Formula  Space group  Method  Work function φ [eV]
Ag₂Te₂S (3 1 0)  C2/m, No. 12  r2SCAN+rVV10  5.0